Simulation summary

| formula | symmetry | functional | Im ε_inter at ħω = 3 eV | Im ε_inter at ħω = 5 eV |
|---|---|---|---|---|
| tetragonal Mg5In4Bi | P4/mmm | r²SCAN | 9.0 | 1.5 |
| orthorhombic La3Rh2Sn7 | Cmmm | r²SCAN | 15 | 8.8 |